Calculations on the short-circuited Mo(110)/Pca2_1-Hf0.5Zr0.5O2(001)/Mo(110) heterostructure (8 cation planes thick, ordered alloy, bcc Mo strained to fit the film, abrupt single-domain model, polarization counted from cubic fluorite, with Ti in place of all the outermost cations at its top interface, polarized away from the top interface) with LDA on r²SCAN+rVV10 geometries (remark: not checked against measurements) yield a through-thickness electric field in the film (positive along P, negative against it) of 2.0 MV/cm.

Calculations on a shorted capacitor of tetragonal (P4mm) PbTiO3 (001) between Pt(001) electrodes (17 cation planes thick, ending in PbO, fcc Pt strained to fit the film, abrupt single-domain model, with Ba in place of all the outermost cations at its top interface, polarized away from the top interface) with LDA on r²SCAN+rVV10 geometries (remark: not checked against measurements) yield a through-thickness electric field in the film (positive along P, negative against it) of -1.6 MV/cm.

Calculations on a short-circuited TiN(111)/ZrO2(001)/TiN(111) capacitor with a polar Pca2_1 film and Ti-terminated electrodes (8 cation planes thick, rock-salt TiN strained to fit the film, abrupt single-domain model, polarization counted from cubic fluorite, with 1/2 O added for each outermost cation at its top interface, polarized toward the top interface) with TASK on r²SCAN+rVV10 geometries (remark: not checked against measurements) yield a through-thickness electric field in the film (positive along P, negative against it) of -3.7 MV/cm.

With RPBE on r²SCAN+rVV10 geometries, we obtain for a wurtzite ZnO(0001) capacitor with N-terminated WN(0001) electrodes under short-circuit boundary conditions (8 cation planes thick, NiAs-type WN strained to fit the film, abrupt single-domain model) (remark: not checked against measurements; an electrode reconstructed; a band edge is near the Fermi level in r2SCAN+rVV10, so carriers may spill into the film) a through-thickness electric field in the film (positive along P, negative against it) of 1.5 MV/cm.

With TASK on r²SCAN+rVV10 geometries, we obtain for the W(110)/w-Al0.67Sc0.33N(0001)/W(110) capacitor in short circuit (8 cation planes thick, ordered alloy with zigzag chains of the rarer cation, bcc W strained to fit the film, abrupt single-domain model, with 1 N added for each outermost cation at its top interface, polarized toward the top interface) (remark: not checked against measurements) a through-thickness electric field in the film (positive along P, negative against it) of 5.8 MV/cm.

Calculations on a shorted capacitor of monoclinic (P21/c) ZrO2 (001) between Ta-ended TaN(111) electrodes (8 cation planes thick, clamped to the polar phase's lattice, twofold axis a along the polar phase's long axis, rock-salt TaN strained to fit the film, abrupt single-domain model) with r²SCAN+rVV10 (remark: not checked against measurements) yield a strength of the electric field in the film perpendicular to its plane of 0.0 MV/cm.

With r²SCAN+rVV10, we obtain for a short-circuited TiN(111)/Hf0.5Zr0.5O2(001)/TiN(111) capacitor with a polar Pca2_1 film and Ti-terminated electrodes (8 cation planes thick, ordered alloy, rock-salt TiN strained to fit the film, single domain, polarization counted from cubic fluorite, with Ge in place of all the outermost cations at its top interface, polarized away from the top interface) (remark: not checked against measurements; an interface reacted; the film became distorted at an interface) a through-thickness electric field in the film (positive along P, negative against it) of -10.7 MV/cm.

With RPBE on r²SCAN+rVV10 geometries, we obtain for a shorted capacitor of tetragonal (P4mm) KNbO3 (001) between TiN(001) electrodes (16 cation planes thick, ending in NbO2 below and KO above, rock-salt TiN strained to fit the film, started as one domain, polarized away from the top interface) (remark: not checked against measurements; the electrode is strained by up to 6.0%; sensitive to the k-mesh; carriers spilled into the film in r2SCAN+rVV10, so barriers and fields reflect a pinned band edge, not the interface) a through-thickness electric field in the film (positive along P, negative against it) of 0.3 MV/cm.

With RPBE on r²SCAN+rVV10 geometries, we obtain for a shorted capacitor of wurtzite Al0.75Y0.25N (0001) between N-ended HfN(111) electrodes (8 cation planes thick, ordered alloy with zigzag chains of the rarer cation, rock-salt HfN strained to fit the film, abrupt single-domain model) (remark: not checked against measurements; an electrode reconstructed) a through-thickness electric field in the film (positive along P, negative against it) of -4.1 MV/cm.

With TASK on r²SCAN+rVV10 geometries, we obtain for a shorted capacitor of tetragonal (P42/nmc) ZrO2 (100) between O-ended IrO2(100) electrodes (8 cation planes thick, clamped to the polar phase's lattice, pseudocubic indices, fourfold axis in the plane along the polar phase's long axis, rutile IrO2 strained to fit the film, single domain) (remark: not checked against measurements) a strength of the electric field in the film perpendicular to its plane of 0.0 MV/cm.

Calculations on the Pt(111)/w-AlN(0001)/Pt(111) capacitor in short circuit (8 cation planes thick, fcc Pt strained to fit the film, abrupt single-domain model, with 1/3 H added for each outermost cation at its top interface, polarized away from the top interface) with TASK on r²SCAN+rVV10 geometries (remark: not checked against measurements; an electrode reconstructed) yield a through-thickness electric field in the film (positive along P, negative against it) of 0.9 MV/cm.

With LDA on r²SCAN+rVV10 geometries, we obtain for the Pt(111)/w-Al0.67Sc0.33N(0001)/Pt(111) capacitor in short circuit (8 cation planes thick, ordered alloy with zigzag chains of the rarer cation, fcc Pt strained to fit the film, single domain, with In in place of all the outermost cations at its top interface, polarized toward the top interface) (remark: not checked against measurements; a band edge is near the Fermi level in r2SCAN+rVV10, so carriers may spill into the film) a through-thickness electric field in the film (positive along P, negative against it) of 6.7 MV/cm.

With RPBE on r²SCAN+rVV10 geometries, we obtain for a tetragonal BaTiO3(001) thin film (space group P4mm) with chromium (001) top and bottom electrodes shorted together (16 cation planes thick, ending in TiO2 below and BaO above, bcc Cr strained to fit the film, abrupt single-domain model, polarized away from the top interface, reached by spontaneous reversal from the opposite polarity) (remark: not checked against measurements; carriers spilled into the film in r2SCAN+rVV10, so barriers and fields reflect a pinned band edge, not the interface) a through-thickness electric field in the film (positive along P, negative against it) of 1.7 MV/cm.

Calculations on ferroelectric orthorhombic (Pca2_1) ZrO2(001) sandwiched between RhAl(110) electrodes under short-circuit conditions (8 cation planes thick, CsCl-type RhAl strained to fit the film, abrupt single-domain model, polarization counted from cubic fluorite) with r²SCAN+rVV10 (remark: not checked against measurements) yield a through-thickness electric field in the film (positive along P, negative against it) of 3.0 MV/cm.

Calculations on the short-circuited V(110)/Pca2_1-HfO2(001)/V(110) heterostructure (8 cation planes thick, bcc V strained to fit the film, abrupt single-domain model, polarization counted from cubic fluorite) with RPBE on r²SCAN+rVV10 geometries (remark: not checked against measurements) yield a through-thickness electric field in the film (positive along P, negative against it) of -1.4 MV/cm.

Calculations on the short-circuited Ru(0001)/Pca2_1-Hf0.5Zr0.5O2(111)/Ru(0001) heterostructure (6 cation planes thick, ordered alloy, hcp Ru strained to fit the film, single domain, polarization counted from cubic fluorite, with Ga in place of all the outermost cations and 1/2 O removed for each outermost cation at its top interface, polarized away from the top interface) with LDA on r²SCAN+rVV10 geometries (remark: not checked against measurements) yield a through-thickness electric field in the film (positive along P, negative against it) of -1.3 MV/cm.

With r²SCAN+rVV10, we obtain for a shorted capacitor of polar (Pca21) ZrO2 (001) between Pd(111) electrodes (8 cation planes thick, fcc Pd strained to fit the film, abrupt single-domain model, polarization counted from cubic fluorite) (remark: not checked against measurements; the electrode is strained by up to 5.9%) a through-thickness electric field in the film (positive along P, negative against it) of 3.9 MV/cm.

With RPBE on r²SCAN+rVV10 geometries, we obtain for the short-circuited Au(111)/Pca2_1-HfO2(001)/Au(111) heterostructure (8 cation planes thick, fcc Au strained to fit the film, abrupt single-domain model, polarization counted from cubic fluorite) (remark: not checked against measurements; an electrode reconstructed) a through-thickness electric field in the film (positive along P, negative against it) of 0.8 MV/cm.

Calculations on the short-circuited W(110)/Pca2_1-HfO2(001)/W(110) heterostructure (8 cation planes thick, bcc W strained to fit the film, abrupt single-domain model, polarization counted from cubic fluorite, with 1/2 O removed for each outermost cation at its top interface, polarized away from the top interface) with LDA on r²SCAN+rVV10 geometries (remark: not checked against measurements) yield a through-thickness electric field in the film (positive along P, negative against it) of 2.9 MV/cm.

Calculations on a short-circuited ZrN(111)/ZrO2(001)/ZrN(111) capacitor with a polar Pca2_1 film and Zr-terminated electrodes (8 cation planes thick, rock-salt ZrN strained to fit the film, abrupt single-domain model, polarization counted from cubic fluorite) with TASK on r²SCAN+rVV10 geometries (remark: not checked against measurements; the electrode is strained by up to 6.2%; a band edge is near the Fermi level in r2SCAN+rVV10, so carriers may spill into the film) yield a through-thickness electric field in the film (positive along P, negative against it) of -4.8 MV/cm.

Calculations on a shorted capacitor of tetragonal (P4mm) BaTiO3 (001) between Fe(001) electrodes (16 cation planes thick, ending in TiO2 below and BaO above, bcc Fe strained to fit the film, abrupt single-domain model, polarized away from the top interface) with RPBE on r²SCAN+rVV10 geometries (remark: not checked against measurements; carriers spilled into the film in r2SCAN+rVV10, so barriers and fields reflect a pinned band edge, not the interface) yield a through-thickness electric field in the film (positive along P, negative against it) of 0.0 MV/cm.

With LDA on r²SCAN+rVV10 geometries, we obtain for a shorted capacitor of polar (Pca21) Hf0.5Zr0.5O2 (001) between W(110) electrodes (10 cation planes thick, ordered alloy, bcc W strained to fit the film, abrupt single-domain model, polarization counted from cubic fluorite) (remark: not checked against measurements) a through-thickness electric field in the film (positive along P, negative against it) of 1.9 MV/cm.

Calculations on the short-circuited W(110)/Pca2_1-ZrO2(001)/W(110) heterostructure (8 cation planes thick, bcc W strained to fit the film, abrupt single-domain model, polarization counted from cubic fluorite, with 1 O removed for each outermost cation at its top interface, polarized toward the top interface) with LDA on r²SCAN+rVV10 geometries (remark: not checked against measurements) yield a through-thickness electric field in the film (positive along P, negative against it) of -4.3 MV/cm.

Calculations on a shorted capacitor of polar (Pca21) HfO2 (001) between Si-ended CoSi2(001) electrodes (8 cation planes thick, fluorite-type CoSi2 strained to fit the film, abrupt single-domain model, polarization counted from cubic fluorite) with PBEsol in Quantum ESPRESSO on r²SCAN+rVV10 geometries (remark: not checked against measurements; the electrode is strained by up to 5.6%) yield a through-thickness electric field in the film (positive along P, negative against it) of -0.1 MV/cm.